We ran HISS on O-vacancy defect near the interface between Al2SiO5 and GaN(0001) (3.7 Å into the amorphous Al2SiO5 from interface 2, the N face, (000-1), of GaN against Al2SiO5, at a site bonded to 1 Al + 1 Si, Fermi level at the VBM of GaN, against O2 molecules) (remark: one site in one model; not checked against measurements) and found that its defect formation energy in charge state +1 is 2.04 eV.
When a Si atom (in Cl3Si; bonded to 3 Cl, and to 2 Ru of the surface) of the adsorbed product of the step Si2Cl6 → SiCl3* + SiCl3* (SiCl3 = trichlorosilyl) on Ru(0001)-(2×2) with 0.25 ML of O in hcp sites (coverage 0.99 per nm²) is calculated with r2SCAN ΔSCF on r2SCAN+rVV10 geometries (remark: its lab check passed, but had no case like this; the product may have lower forms), the Si 2p3/2 binding energy (referenced to the Fermi level, calibrated to one measured line) is 101.65 eV.
We ran DD-PBE0 on HSE06 geometries on the W_Hf-H_i associate in monoclinic hafnium oxide (charge -1, spin 1, about C1 symmetry, nucleus: Hf with 7 O at 2.03 to 2.27 Å, 3.3 Å from the atom with the most spin) and found that its site spin magnetisation (Voronoi-cell integration) is 0.005 electrons.
We ran harmonic transition-state theory on rev-vdW-DF2 on the reaction Si3H8* → SiH3SiHSiH3* + H* on Co/Si-terminated CoSi(100) precovered with 0.6 iPr-dad per nm² (1.56 nm² cell, iPr-dad: 1,4-diisopropyl-1,4-diazabutadiene) (remark: this method missed its lab check on clean surfaces' barriers) and found that its log10 kb (s⁻¹ per site, unit coverages) at 300 °C is 5.0 and its log10 of the reactive sticking probability at 300 °C, assuming no blocking by the layer is 0.0.